Simulation summary

formula; space group; case; method; remark; result
diamond-cubic Ge; Fd-3m; Cr on Ge's site, in its lowest form at each charge; DFT-HSE06; -; "relaxation volume in charge state 0 3.8 Å3; rate of change of formation energy with (001) in-plane biaxial tensile strain at charge 0 -22 meV/%; strain coefficient of the formation energy for uniaxial stress along [110], tension positive, charge state q = 0 -11 meV/%"
rhodium (Rh); Fm-3m, #225; substitutional rhenium dopant; DFT-r2SCAN; -; "relaxation volume V_rel calculated with a supercell of 216 lattice sites 0.7 Å3; minimum interatomic distance between the defect atom and Rh 2.66 Å; Q_Bader(Re), defect atom 0.66 e"
zinc-blende gallium phosphide; F-43m, #216; hydrogen at an interstitial site adjacent to an oxygen substitutional on phosphorus, lowest-energy configuration for each charge state; DD-r2SCAN; not checked against measurements; "relaxation volume in charge state 0 -7.5 Å3; rate of change of formation energy with (001) in-plane biaxial tensile strain at charge 0 49 meV/%; dE_f/dε for uniaxial stress ∥ [110] (ε > 0 in tension, q = 0, min. over orientations) -44 meV/%; dE_f/dε for uniaxial stress ∥ [110] (ε > 0 in tension, q = 0, max. over orientations) 92 meV/%"
beta-silicon nitride; -; nitrogen vacancy adjacent to a sulfur substitutional on nitrogen, at the lowest point of the migration energy curve; DFT-HSE06; "a rival form or path lies close; not checked against measurements"; "trace of the relaxation volume tensor for q = +2, EF at the VBM 9.8 Å3; ΔV_rel (q = +2, EF = EC) 14.2 Å3"